At the LAK on r2SCAN geometries level, an O atom (bonded to 3 Ga; 3.77 Å from the defect) at an O vacancy (charge +2; the missing O was bonded to 2 In and 1 Zn; nearest metals In at 2.0 Å, In at 2.1 Å, Zn at 2.8 Å, Zn at 3.5 Å and Ga at 3.6 Å) in amorphous InGaZnO4 (remark: such values missed their lab check; a learned potential made the glass; includes a lasting rearrangement of the glass) shows a ¹⁷O C_Q of 5.45 MHz.